AgZn3ScSe5 (space group P3m1) was studied in r²SCAN+rVV10, where its volume equals 21.6 Å^3/atom.